Calculated properties

Crystal	Symmetry	Case	experimental value	Functional	Calculated band gap [eV]
MoPd7	I4/mmm	-1.5% biaxial strain parallel to (100)	-	hybrid DFT (HSE06)	0.00
YPt2B2C	I4/mmm	ε_[001] = +1%, uniaxial	unstrained YPt2B2C (LuNi2B2C type, I4/mmm): band gap 0 eV (a metal, no gap)	hybrid DFT (HSE06)	0.00
LaHg2Tl	Fm-3m	-	-	DFT (r2SCAN)	0.00
Cs2CdTiO4	I-4	-	-	hybrid DFT (HSE06)	4.77
CH4N2Te	P4/nmm	-	-	HSE06+D3(BJ)	3.81
WFe2Ni	P4/mmm	(001) plane strained biaxially by +1.6%, remaining dimensions unchanged	-	PBEsol+DMFT	0.00
anatase TiO2	-	ε_[100] = -1%, uniaxial	unstrained TiO2 (anatase, I41/amd): band gap 3.2 eV (bulk value)	DFT (r2SCAN)	2.58
CaZn2S3	C2/m	-	-	WC	1.68
KBrI6	R-3m	-	-	WC	0.64
Sn3S	Pmm2	-	-	SCAN	0.00
21H-SiC	-	-	SiC (3C): band gap 2.3 eV (indirect; same value listed for 0 K and room temperature)	DD-r2SCANH	2.86
POF	P21	-	-	HSE06+D3(BJ)	5.28
Ti7C2N5	C2/m	-	-	WC	0.00
Nd2MnIr4As3	P-4m2	-	-	DFT (PBEsol)	0.00
Hf2GeSiO8	P2/m	-	-	DFT (PBEsol)	1.74
ordered In0.75Ga0.25P0.5As0.5	Cmm2	-	-	hybrid DFT (HSE06)	1.02